Computed values

Compound	Symmetry	Method	Result
orthorhombic Y5Si2Te2	Cmce	r²SCAN	Curie temperature 106 K; mean field temperature 163 K; Curie Weiss temperature 163 K
monoclinic In4CrCl7	C2/m	r²SCAN	Curie temperature 79 K; mean field temperature 352 K; Curie Weiss temperature 352 K; magnon bandwidth 112 meV
V6FeAl	Pm-3	r²SCAN	Curie temperature 119 K; spin wave stiffness 1840 meV Å²; exchange stiffness 4.6 pJ/m
Hf4MnCu	P4/mmm	r²SCAN	Curie temperature 607 K; mean field temperature 787 K; Curie Weiss temperature 787 K; magnon bandwidth 154 meV